| crystal | case | functional | remark | O 1s binding energy (referenced to the vacuum level of the adsorbate-free surface, calibrated to one measured line) [eV] | binding energy offset of the oxygen 1s photoemission peak from the substrate's own peak [eV] | O 1s initial-state shift vs. the substrate line [eV] | screening component of the substrate-referenced oxygen 1s binding-energy shift [eV] |
|---|---|---|---|---|---|---|---|
| α-cristobalite SiO₂(101) surface with 4.9 single silanol groups per nm² | surface O atom (bonded to Si, and to W of the adsorbate; 0.4 Å below the adsorbate-free surface's top heavy atom) beside the adsorbed product of the step O-H* + W(NtBu)2(NMe2)2 → O-W(NtBu)2(NMe2)* + HNMe2, coverage 0.61 per nm² | r2SCAN ΔSCF on r2SCAN+rVV10 geometries | its lab check passed, but had no case like this; the product may have lower forms | 536.93 | -1.04 | -0.16 | -0.88 |